First-principles data

At the r2SCAN+rVV10 level, a shorted thin-film capacitor of wurtzite-structured ZnO(0001) with C-terminated TaC(111) as top and bottom electrodes (8 cation planes thick, rock-salt TaC strained to fit the film, abrupt single-domain model) (remark: not checked against measurements; carriers spilled into the film in r2SCAN+rVV10, so barriers and fields reflect a pinned band edge, not the interface) shows a normalized out-of-plane polarization P/P_bulk in the middle of the film of 106 %.

According to r2SCAN+rVV10, a shorted capacitor of polar (Pca21) ZrO2 (001) between Mo(110) electrodes (8 cation planes thick, bcc Mo strained to fit the film, abrupt single-domain model, polarization counted from cubic fluorite, with 1/2 H added for each outermost cation at its top interface, polarized away from the top interface) (remark: not checked against measurements) has a normalized out-of-plane polarization P/P_bulk in the middle of the film of 96 %.

According to r2SCAN+rVV10, a short-circuited TiN(111)/ZrO2(001)/TiN(111) capacitor with a polar Pca2_1 film and Ti-terminated electrodes (8 cation planes thick, rock-salt TiN strained to fit the film, abrupt single-domain model, polarization counted from cubic fluorite, with 1/2 O added and 1/2 H added for each outermost cation at its top interface, polarized away from the top interface) (remark: not checked against measurements; a band edge is near the Fermi level in r2SCAN+rVV10, so carriers may spill into the film) has a normalized out-of-plane polarization P/P_bulk in the middle of the film of 87 %.

At the r2SCAN+rVV10 level, the short-circuited Mo(110)/Pca2_1-Hf0.5Zr0.5O2(001)/Mo(110) heterostructure (8 cation planes thick, ordered alloy, bcc Mo strained to fit the film, abrupt single-domain model, polarization counted from cubic fluorite, with Sr in place of all the outermost cations and 1 O removed for each outermost cation at its top interface, polarized away from the top interface) (remark: not checked against measurements) shows a normalized out-of-plane polarization P/P_bulk in the middle of the film of 86 %.